DFT results

With DFT-r2SCAN, we obtain for the Si_i-Au_Si associate in Si (charge -1, C3v symmetry, atom: the defect's Si, with 1 Au and 9 Si as neighbours) an on-site force constant along the stiffest axis (all other atoms fixed) of 15.4 eV/Å², an on-site force constant along the intermediate principal axis (all other atoms fixed) of 6.51 eV/Å² and a self-force constant along the softest principal axis with the rest of the lattice frozen of 6.50 eV/Å².
Calculations on Al on Si's site next to C on O's site in α-quartz SiO2 (P3221) (charge +1, C1 symmetry, atom: the defect's C, with 1 O, 1 Si and 1 Al as neighbours) with DFT-r2SCAN yield an on-site force constant along the stiffest axis (all other atoms fixed) of 59.0 eV/Å², an on-site force constant along the intermediate principal axis (all other atoms fixed) of 23.6 eV/Å² and a self-force constant along the softest principal axis with the rest of the lattice frozen of 11.3 eV/Å².